slab model of the orthorhombic Pca21 ZrO2 (001) surface (free-standing, 2 cation layers), polar axis c, with 2 × (O replaced by 2 F) on each face per 27 Å² cell, faces named by its polarization as cut; r2SCAN+rVV10 (remark: not checked against measurements; the film left that phase as it relaxed, and what it became depends on the search); average bond length d_avg of F coordinated to 2 metal atoms at the surface with positive polarization charge 2.12 Å; average Bader charge on F atoms bonded to 2 cations at the positively polarized surface -0.75 e; average bond length d_avg of O coordinated to 3 metal atoms at the surface with positive polarization charge 2.08 Å; average Bader charge on O atoms bonded to 3 cations at the positively polarized surface -1.29 e